crystal	symmetry	case	method	remark	result
Ti on an outer site of S in free-standing monolayer TiS3	-	-	dielectric-dependent range-separated hybrid r2SCAN	depends on the cell's size; such values missed their lab check	transition level above valence band (0/-1) 1.28 eV; transition level below conduction band (0/-1) 0.22 eV; transition level relative to the vacuum level (0/-1) -4.74 eV
N on O's site in amorphous InGaZnO4 of low density (5.53 g/cm³)	-	at an O site originally bonded to Zn at 2.07 Å, In at 2.09 Å, In at 2.15 Å, Zn at 2.17 Å	r2SCAN meta-GGA	a learned potential made the glass; not checked against measurements, and a related check on crystals missed; one site in one model	transition level above valence band (+1/-1) 0.60 eV
Mo on Hf's site in free-standing monolayer 1T-HfSe2	-	-	HSE06 hybrid DFT	depends on the cell's size; such values missed their lab check	transition level above valence band (+2/0) -0.37 eV; transition level below conduction band (+2/0) 1.73 eV; transition level relative to the vacuum level (+2/0) -6.50 eV
bixbyite indium(III) oxide	Ia-3	Pd incorporated on the In sublattice, Wyckoff 8a site, 6-fold coordinated by O, mean neighbour distance 2.18 Å	r2SCAN with HSE06 band edges + a polaron self-interaction correction	less sure for a partly filled d or f shell; the host's gap may be too narrow	transition level above valence band (+1/0) 2.02 eV; transition level below conduction band (+1/0) 0.58 eV
ordered Sc0.125Al0.875N	Cm	B incorporated on the N sublattice, alloy with ordered site occupancy, 2a crystallographic site with 4 adjacent aluminum atoms, 1.94 Å away on average	HSE06 hybrid DFT	the host's gap may be too narrow	transition level above valence band (-1/-2) 3.33 eV; transition level below conduction band (-1/-2) 2.05 eV
Se vacancy (V_Se) in a free-standing puckered SnSe monolayer	-	-	rev-vdW-DF2	its spin or shape changed in this method; such values missed their lab check	transition level above valence band (+1/0) 0.21 eV; transition level below conduction band (+1/0) 0.80 eV; transition level relative to the vacuum level (+1/0) -4.32 eV
3R-molybdenum disulphide	R3m	P interstitial	r2SCAN+rVV10 with HSE06 band edges	a lower state may be missing	transition level above valence band (0/-1) 0.23 eV; transition level below conduction band (0/-1) 1.20 eV
monoclinic hafnia	-	defect pair of C incorporated on the O sublattice and a H interstitial, O sublattice position coordinated by 3 Hf atoms, mean separation 2.08 Å, total spin magnetization 0 μB (charge state +3), 1 μB (charge state +2), metastable state of the +3 defect	HISS	it has rearranged away from the named sites; one charge is never the lowest (negative U); this method missed its lab check	transition level above valence band (+3/+2) 2.95 eV; transition level below conduction band (+3/+2) 3.63 eV